Calculations on the band of the C-H stretch of CH bonded to two C and O (2 modes per cell) at the reacting site after the step O-SiMe3* + [AlMe2(OiPr)]2 → O-Al2Me3(OiPr)2* + SiMe4 (earlier: SiMe3(NMe2) binds at O-H and loses NMe2 as HNMe2) on α-cristobalite SiO2(101) with 4.9 single silanols per nm² (1.6 nm² cell) with PBEsol (remark: not checked against measurements; the product may have lower forms) yield an infrared intensity (per cell, field normal to the surface) of 7.3 km/mol. Calculations on the band of the scissor of NH2 bonded to Si (4 modes per cell) at the reacting site before the step N-H* + HfCl4 → N-HfCl3* + HCl on Si(100)-2×1 saturated with one NH2 and one H per dimer (NH2 groups aligned on one side of the row) (cell area 1.2 nm²) with rev-vdW-DF2 (remark: not checked against measurements) yield an infrared intensity (per cell, field normal to the surface) of 33 km/mol.